DFT results

According to PBEsol, CoPTe [Pmn2₁, No. 31] has a ΔHf of -0.37 eV per atom.
According to PET-OMat-S+D3(BJ) (machine-learned potential), a neutral As-on-Sb antisite in Al4P2AsSb [I-4] (40-atom cell, from the pure elements) has an energy of formation of -0.81 eV.